Calculated properties

r²SCAN+rVV10 run on tetragonal TiSb2 (101) deposited on rhombohedral AgInO2 (01-12) finished: shortest interatomic distance across the interface = 1.88 Å, interface dipole barrier = -0.0728 eV
r²SCAN+rVV10 run on TiSi2 (010) (Cmcm) deposited on orthorhombic Sr3P4 (110) finished: shortest interatomic distance across the interface = 2.48 Å
r²SCAN+rVV10 run on CaCu5-type YCo5 (10-10) deposited on tetragonal Ag2BaGeS4 (110) finished: shortest interatomic distance across the interface = 2.23 Å, interface dipole barrier = -0.120 eV
r²SCAN+rVV10 run on hexagonal Mn5Ge3 (0001) deposited on rhombohedral RbErO2 (0001) finished: shortest interatomic distance across the interface = 1.93 Å, interface dipole barrier = 4.51 eV
r²SCAN+rVV10 run on hexagonal Zr (10-10) deposited on HfO2 (010) (Pbca), lattice match 3 finished: shortest interatomic distance across the interface = 2.17 Å, interface dipole barrier = -0.186 eV
r²SCAN+rVV10 run on R-3m Y2C(10-14) on P4/nmm WO3(001) finished: shortest interatomic distance across the interface = 1.92 Å, interface dipole barrier = -3.35 eV
r²SCAN+rVV10 run on fcc Rh (110) deposited on orthorhombic MgSiN2 (010) finished: shortest interatomic distance across the interface = 2.04 Å, interface dipole barrier = 0.438 eV
r²SCAN+rVV10 run on Fd-3m Ti2C(100) on P4/nmm BiOI(001) finished: shortest interatomic distance across the interface = 2.95 Å, interface dipole barrier = -0.498 eV